First-principles data

gas-phase reaction ScCl3 → ScCl2 + Cl / a collision-limit estimate on CCSD(T)//PBE0-D3(BJ) (remark: not checked against measurements) / log10 of an upper bound on the high-pressure rate constant in s⁻¹ (200 °C): -38.1 / log10 of an upper bound on the high-pressure rate constant in s⁻¹ (300 °C): -28.5 / log10 of an upper bound on the high-pressure rate constant in s⁻¹ (400 °C): -21.7